First-principles data

formula & symmetry & system & method & remark & result \\
\hline
m-hafnium(IV) oxide & - & defect pair of Mg at the Hf position and Ta at the Hf position, charge 0, spin 1/2, about C1 symmetry, nucleus: Hf with 7 O at 2.04 to 2.23 Å, 2.23 Å from the atom with the most spin & r2SCAN on HSE06 geometries & this charge is never the stable one & N↑ − N↓ in the atom's Voronoi cell -0.012 electrons \\
gaseous SiH2Me & - & name: dihydrido(methyl)silicon & binary-encounter-Bethe (BEB) theory on G0W0 levels//ωB97X-D3(BJ) & this method missed its lab check & peak value of the total electron ionisation cross-section Q$_{ion}$ 7.77 Å² \\
TiO$_{2}$(001) (anatase, hydroxylated, terminal OH at 4.7 nm⁻²) & - & O atom (bonded to P, and to Ti of the surface) of intact adsorbed BuPO3H2, coverage 0.78 per nm² & r2SCAN+rVV10 & the real surface's full reconstruction is left out & r(O-P) 1.52 angstrom; interatomic distance of the O-Ti bond (adsorbate to substrate) 1.93 angstrom; height relative to the topmost heavy atom of the surface before adsorption 0.4 angstrom \\
elementary step CF$_{3}$C(O)CC(CF$_{3}$)O* + * → CF$_{2}$C(O)CC(CF$_{3}$)O* + F* on Rh(100) & - & - & optB88-vdW//rev-vdW-DF2 & not checked against measurements & reaction energy with each species adsorbed separately -0.03 eV \\
amorphous multicomponent oxide with In, Ga and Zn cations in a mole ratio of 3:2:1 & - & In atom (bonded to 6 O; 3.30 Å from the defect) at an O vacancy holding two H (charge 0; as two H on metals; the missing O was bonded to 1 In, 1 Ga and 1 Zn; nearest metals Ga at 1.8 Å, Zn at 1.9 Å, In at 2.2 Å, Ga at 3.2 Å and Ga at 3.5 Å) & r2SCAN & not checked against measurements; a learned potential made the glass; with the core hole its sign may differ & initial-state indium 1s core-electron binding energy minus its mean value in the film without defects 0.10 eV; initial-state In 1s core-level binding energy shift relative to the same atom in the defect-free structure 0.07 eV \\
wurtzite AlN & P63mc & Be on Al's site next to Ti on Al's site, charge +1, spin 1/2, about Cs symmetry, nucleus: Al with 4 N at 1.89 to 1.90 Å, 2.84 Å from the atom with the most spin & r2SCAN on HSE06 geometries & - & aluminum-27 nuclear quadrupole coupling eQV_zz/h 1.49 MHz; N↑ − N↓ in the atom's Voronoi cell -0.004 electrons \\
SiH2I2 adsorbed on θ-TaN(0001), with a full layer of NH in the places of the next N & - & coverage 1.12 per nm², intact & r2SCAN+rVV10 & an idealized termination; at best metastable, as a reacted form is lower in r2SCAN+rVV10 & E$_{def}$,surf 0.01 eV; ΔE$_{def}$ of the adsorbate 0.00 eV; interaction energy between the deformed adsorbate and the deformed surface -0.49 eV; adsorption energy contribution from nonlocal vdW correlation -0.38 eV; change in zero-point energy upon adsorption 0.01 eV; highest normal-mode wavenumber of the adsorbate in the harmonic approximation 2253 1/cm \\
bare β-Si3N4(0001) & - & surface Si atom (bonded to 3 N, and to F of the adsorbate; 0.2 Å below the adsorbate-free surface's top heavy atom; one of 3 alike) beside reacted ClF3 (split into Cl (on N) and 3 × F (on Si)), coverage 0.67 per nm² & HSE06 ΔSCF on r2SCAN+rVV10 geometries & its lab check passed, but had no case like this; the surface is metastable, as it has a lower form; other products may be lower & E$_{B}$(Si 2p3/2) (adsorbate-free surface E$_{vac}$ = 0, calibrated to one experimental line) 107.41 eV; E$_{B}$(Si 2p3/2) − E$_{B}$(substrate Si 2p3/2) 0.60 eV \\
TiI₄* + Al* → TiI₃* + AlI* on Al-terminated Al₃Ti(110) with an Al precoverage of 17.1 per nm² & - & simulation cell of 1.4 nm² in the surface plane & harmonic transition-state theory on optB88-vdW//rev-vdW-DF2 & the same calculation in rev-vdW-DF2 missed its lab check on clean surfaces' barriers; an adsorbed state may be short-lived; it may split as it lands; the surface itself rearranges; the layer rearranges into a higher form than its reference, and a lower one may exist; only an estimate, as no saddle converged; may be too fast, as any rise to the separated fragments isn't counted & log10 k$_{fwd}$ (s⁻¹ per site, unit coverages) at 200 °C 11.9; log10 k$_{fwd}$ (s⁻¹ per site, unit coverages) at 300 °C 12.0; log10 k$_{fwd}$ (s⁻¹ per site, unit coverages) at 400 °C 12.0 \\
Al vacancy near the interface of SiO$_{2}$ on polar Al$_{0.25}$Ga$_{0.75}$N surfaces & - & 0.6 Å into the Al0.25Ga0.75N from interface 1, the metal face, (0001), of Al0.25Ga0.75N against SiO2, at a site bonded to 3 N + 1 O & r2SCAN & one site in one model; the same calculation in HSE06 missed its lab check & defect effective U parameter centered on charge state -2 0.77 eV \\
As vacancy with added F near the interface of Al$_{2}$O$_{3}$ on GaAs(001) terminated by Ga & - & 1.7 Å into the GaAs from interface 1, the upper cation-terminated (001) face of GaAs against Al2O3 & HSE06 & one site in one model; the defect moves or rebonds away from this site; includes a wider rearrangement of the stack; its depth differs with its charge; not checked against measurements & E$_{b}$(F) at constant q = 0 (vs. free F atom, E$_{b}$ > 0 means bound) 5.27 eV; E$_{b}$(F) at constant q = -2 (vs. free F atom, E$_{b}$ > 0 means bound) 5.45 eV; energy released on binding a free F atom with the Fermi level at the bottom of the GaAs conduction band 4.80 eV \\
antipolar orthorhombic (Pbca) Hf0.5Zr0.5O2 with Se on 3.12% of the anion sites & - & stress-free, one quasi-random Hf16Zr16O62Se2 cell & r2SCAN+rVV10 & - & average effective coordination number of Hf 6.6; d$_{mean}$(Hf), bond length 2.141 angstrom; average effective coordination number of Zr 6.6; d$_{mean}$(Zr), bond length 2.156 angstrom; average effective coordination number of O 3.4; d$_{mean}$(O), bond length 2.145 angstrom \\
a shorted capacitor of polar (Pca21) Hf0.5Zr0.5O2 (001) on Ti-ended TiN(111) and under Nb-ended NbN(111) & - & 8 cation planes thick, ordered alloy, rock-salt TiN and rock-salt NbN strained to fit the film, abrupt single-domain model, polarization counted from cubic fluorite, polarized away from the top interface & LDA on r2SCAN+rVV10 geometries & not checked against measurements; an electrode reconstructed; the film became distorted at an interface & out-of-plane E-field in the film (negative if depolarizing) -2.8 MV/cm \\
monolayer SiGeSeTe in the SnS structure (Si, Se above, Ge, Te below) & - & in a form with the polar displacement along the diagonal, on its own relaxed lattice & PBEsol & not checked against measurements; the gap closes away from the polar form, so it's sensitive to the k-mesh; the gap closes, so it's sensitive to the k-mesh & total energy minus that of the polar form 20.80 meV per 4-atom cell \\
amorphous multicomponent oxide with In, Ga and Zn cations in a mole ratio of 1:2:1 & - & O atom (bonded to 2 In, 1 Ga and 1 Zn at 1.92 to 2.27 Å), defect-free, quenched sample 5 & HSE06 on r2SCAN geometries & such values missed their lab check; a learned potential made the glass & ¹⁷O quadrupole coupling constant (C_Q) -2.79 MHz \\
gaseous AlH(NH2) & - & name: amidohydridoaluminium & G0W0@ωB97X-D3(BJ)//ωB97X-D3(BJ) & not checked against measurements & binding energy of occupied level 1, counted from the highest, with levels of like energy grouped 8.0 eV; binding energy of occupied level 2, counted from the highest, with levels of like energy grouped 10.1 eV; binding energy of occupied level 3, counted from the highest, with levels of like energy grouped 11.7 eV; binding energy of occupied level 4, counted from the highest, with levels of like energy grouped 12.3 eV; binding energy of occupied level 5, counted from the highest, with levels of like energy grouped 14.8 eV; binding energy of occupied level 6, counted from the highest, with levels of like energy grouped 15.2 eV \\